Simulation summary

The etch step *AuCl2 + *Cl → AuCl3(g) (the Au is an adatom, and takes Cl from the terrace) on Au(111) with 5.2 Cl per nm² on its terrace (1.16 nm² cell) was studied in r2SCAN+rVV10 (remark: the saddle may be that of another motion), where its Au-Cl distance at the transition state (a bond that the reaction forms) equals 2.42 Å, its Au-Cl distance at the transition state (a bond that the reaction breaks) equals 4.22 Å and its lower bound on the transition state's imaginary frequency equals 35 cm-1.